At the DFT-r2SCAN level, F on O's site in amorphous InGaZnO4 (cooled at 3 K/ps) (charge -1, as a fluoride ion, with two electrons trapped near it, with F bonded to Zn at 1.93 Å, Ga at 2.09 Å) (remark: a learned potential made the glass) shows a harmonic wavenumber of the highest localised defect vibration (host immobilised) of 405 cm⁻¹ and a Bader charge q_Bader of that F of -0.81 e.